Calculated properties

1. Mg2V2O7 (C2/m): r2SCAN minimum optical phonon frequency ω_min at the Γ point (imaginary modes negative) 96.67 cm-1